| Formula | Case | Theory | Remark | Result |
|---|---|---|---|---|
| bare Ru(0001) | reaction RuO4 → RuO3* + O* at a full inhibitor layer of N,N-dimethylaniline (bound by PhNMe2 → C8H10N* + ½ H2; 1.9 per nm²), 1.57 nm² cell | r2SCAN+rVV10 | not checked against measurements; from a constrained structure, not a true saddle; other bonds change too; the inhibitors move aside, over an unknown barrier | transition-state energy (relative to the separated reactants) -2.65 eV; activation barrier (from the adsorbed state) 0.02 eV; shift of the transition-state energy by the inhibitor (inhibited less uninhibited surface, each at its best site) 2.61 eV |
| W (110), bare | reaction TaCl5 → TaCl4* + Cl* at a full inhibitor layer of butanethiol (bound by BuSH → C4H9* + S* + ½ H2; 2.7 per nm²), A = 1.48 nm² per cell | optB88-vdW//r2SCAN+rVV10 | not checked against measurements; the inhibitors move aside, over an unknown barrier; the top may be a constrained point on the way into the layer | transition-state energy (relative to the separated reactants) -0.53 eV |
| amorphous Al2O3 with 7.2×10¹⁴ OH/cm² | reaction [C2H5O]* + HfCl4 → Cl* + [C2H5O]HfCl3 at a full inhibitor layer of ethanol (bound by EtOH + OH* → C2H5O* + H2O; 5.4 per nm²), less one molecule per cell,, A = 1.11 nm² per cell | rev-vdW-DF2//r2SCAN+rVV10 | not checked against measurements; from a constrained structure, not a true saddle; one patch of a glass that a learned potential made; the products lie above the transition state; the slab has a lower form | transition-state energy (relative to the separated reactants) -0.24 eV |
| amorphous SiO2 with 4.1×10¹⁴ OH/cm² | reaction O-H* + HfCpCl3 → O-Hf(C5H5)Cl2* + HCl (HfCpCl3 = trichloro(cyclopentadienyl)hafnium) at a full inhibitor layer of bis(dimethylamino)dimethylsilane (bound by SiMe2(NMe2)2 + H* → SiC4H12N* + C2H7N; 2.1 per nm²), less one molecule per cell,, A = 1.45 nm² per cell | r2SCAN+rVV10 | not checked against measurements; one patch of a glass that a learned potential made; the reference layer relaxed to a lower form; the slab has a lower form | transition-state energy (relative to the separated reactants) -0.01 eV; activation barrier (from the adsorbed state) 0.70 eV; shift of the transition-state energy by the inhibitor (inhibited less uninhibited surface, each at its best site) 0.40 eV; reaction energy (from the separated reactants to the adsorbed products) -0.36 eV; reaction energy (from the separated reactants to the separated products) -0.05 eV |